{"formula": "MoTeS", "sg": "R3m", "case": "absolute temperature 600 K", "xc": "r²SCAN+rVV10", "frequency at which the normalised accumulated lattice thermal conductivity reaches 50% [1/cm]": 71, "frequency at which the normalised accumulated lattice thermal conductivity reaches 90% [1/cm]": 118}
{"formula": "Rb2Zn3S4", "sg": "Ibam", "case": "absolute temperature 300 K", "xc": "r²SCAN", "frequency at which the normalised accumulated lattice thermal conductivity reaches 50% [1/cm]": 40, "frequency at which the normalised accumulated lattice thermal conductivity reaches 90% [1/cm]": 115}
{"formula": "La3O4Br", "sg": "Cmcm", "case": "at 600 K", "xc": "r²SCAN", "frequency at which the normalised accumulated lattice thermal conductivity reaches 50% [1/cm]": 73, "frequency at which the normalised accumulated lattice thermal conductivity reaches 90% [1/cm]": 255}
{"formula": "calcium pyroniobate", "sg": "C2/m", "case": "absolute temperature 600 K", "xc": "r²SCAN", "frequency at which the normalised accumulated lattice thermal conductivity reaches 50% [1/cm]": 55, "frequency at which the normalised accumulated lattice thermal conductivity reaches 90% [1/cm]": 295}
{"formula": "FeInTeO6", "sg": "P42nm", "case": "at 300 K", "xc": "r²SCAN+U", "frequency at which the normalised accumulated lattice thermal conductivity reaches 50% [1/cm]": 75, "frequency at which the normalised accumulated lattice thermal conductivity reaches 90% [1/cm]": 165}
{"formula": "chalcopyrite magnesium silicon nitride", "sg": "I-42d", "case": "absolute temperature 300 K", "xc": "r²SCAN", "frequency at which the normalised accumulated lattice thermal conductivity reaches 50% [1/cm]": 139, "frequency at which the normalised accumulated lattice thermal conductivity reaches 90% [1/cm]": 328}
{"formula": "CuBSeS", "sg": "Cc", "case": "at 300 K", "xc": "r²SCAN", "frequency at which the normalised accumulated lattice thermal conductivity reaches 50% [1/cm]": 46, "frequency at which the normalised accumulated lattice thermal conductivity reaches 90% [1/cm]": 96}
{"formula": "As2TeSe6", "sg": "C2/m", "case": "absolute temperature 300 K", "xc": "r²SCAN+rVV10", "frequency at which the normalised accumulated lattice thermal conductivity reaches 50% [1/cm]": 36, "frequency at which the normalised accumulated lattice thermal conductivity reaches 90% [1/cm]": 86}
{"formula": "Ba2Cu(PO4)2", "sg": "C2/m", "case": "absolute temperature 300 K", "xc": "r²SCAN", "frequency at which the normalised accumulated lattice thermal conductivity reaches 50% [1/cm]": 50, "frequency at which the normalised accumulated lattice thermal conductivity reaches 90% [1/cm]": 161}
{"formula": "Y2O2(SO4)", "sg": "C2/c", "case": "at 600 K", "xc": "r²SCAN", "frequency at which the normalised accumulated lattice thermal conductivity reaches 50% [1/cm]": 93, "frequency at which the normalised accumulated lattice thermal conductivity reaches 90% [1/cm]": 469}
{"formula": "Nb2NiSe2S4", "sg": "C2/m", "case": "absolute temperature 300 K", "xc": "r²SCAN+rVV10", "frequency at which the normalised accumulated lattice thermal conductivity reaches 50% [1/cm]": 54, "frequency at which the normalised accumulated lattice thermal conductivity reaches 90% [1/cm]": 135}
{"formula": "Th3P4-type Th3As4", "case": "absolute temperature 300 K", "xc": "r²SCAN+rVV10", "frequency at which the normalised accumulated lattice thermal conductivity reaches 50% [1/cm]": 53, "frequency at which the normalised accumulated lattice thermal conductivity reaches 90% [1/cm]": 106}
{"formula": "Ba2Mn2Bi2O", "sg": "P63/mmc", "case": "absolute temperature 300 K", "xc": "r²SCAN+rVV10", "frequency at which the normalised accumulated lattice thermal conductivity reaches 50% [1/cm]": 44, "frequency at which the normalised accumulated lattice thermal conductivity reaches 90% [1/cm]": 69}
{"formula": "AgAuS4", "sg": "P2/c", "case": "absolute temperature 600 K", "xc": "r²SCAN", "frequency at which the normalised accumulated lattice thermal conductivity reaches 50% [1/cm]": 29, "frequency at which the normalised accumulated lattice thermal conductivity reaches 90% [1/cm]": 92}
{"formula": "GdScS3", "sg": "Pnma", "case": "absolute temperature 600 K", "xc": "r²SCAN", "frequency at which the normalised accumulated lattice thermal conductivity reaches 50% [1/cm]": 49, "frequency at which the normalised accumulated lattice thermal conductivity reaches 90% [1/cm]": 239}
{"formula": "Cr2Al", "sg": "I4/mmm", "case": "at 300 K", "xc": "r²SCAN", "frequency at which the normalised accumulated lattice thermal conductivity reaches 50% [1/cm]": 172, "frequency at which the normalised accumulated lattice thermal conductivity reaches 90% [1/cm]": 246}
{"formula": "PdSe", "sg": "P42/m", "case": "at 600 K", "xc": "r²SCAN", "frequency at which the normalised accumulated lattice thermal conductivity reaches 50% [1/cm]": 37, "frequency at which the normalised accumulated lattice thermal conductivity reaches 90% [1/cm]": 99}
{"formula": "Ba2Cd(BO3)2", "sg": "C2/m", "case": "at 300 K", "xc": "r²SCAN", "frequency at which the normalised accumulated lattice thermal conductivity reaches 50% [1/cm]": 47, "frequency at which the normalised accumulated lattice thermal conductivity reaches 90% [1/cm]": 189}
{"formula": "MgGa2Te4", "sg": "R-3m", "case": "absolute temperature 600 K", "xc": "r²SCAN+rVV10", "frequency at which the normalised accumulated lattice thermal conductivity reaches 50% [1/cm]": 41, "frequency at which the normalised accumulated lattice thermal conductivity reaches 90% [1/cm]": 79}
{"formula": "SrCaFe(PO4)2", "sg": "P-1", "case": "absolute temperature 300 K", "xc": "r²SCAN+U", "frequency at which the normalised accumulated lattice thermal conductivity reaches 50% [1/cm]": 53, "frequency at which the normalised accumulated lattice thermal conductivity reaches 90% [1/cm]": 167}
{"formula": "Ca3Ti2O7", "sg": "Cmc21", "case": "at 300 K", "xc": "r²SCAN", "frequency at which the normalised accumulated lattice thermal conductivity reaches 50% [1/cm]": 85, "frequency at which the normalised accumulated lattice thermal conductivity reaches 90% [1/cm]": 311}
{"formula": "double perovskite Ca2ScOsO6", "case": "absolute temperature 300 K", "xc": "r²SCAN", "frequency at which the normalised accumulated lattice thermal conductivity reaches 50% [1/cm]": 79, "frequency at which the normalised accumulated lattice thermal conductivity reaches 90% [1/cm]": 164}
{"formula": "Zn4MnTe4Se", "sg": "I-4", "case": "absolute temperature 300 K", "xc": "r²SCAN+rVV10", "frequency at which the normalised accumulated lattice thermal conductivity reaches 50% [1/cm]": 29, "frequency at which the normalised accumulated lattice thermal conductivity reaches 90% [1/cm]": 74}
{"formula": "YAuSnS3", "sg": "Pnma", "case": "absolute temperature 600 K", "xc": "r²SCAN", "frequency at which the normalised accumulated lattice thermal conductivity reaches 50% [1/cm]": 28, "frequency at which the normalised accumulated lattice thermal conductivity reaches 90% [1/cm]": 117}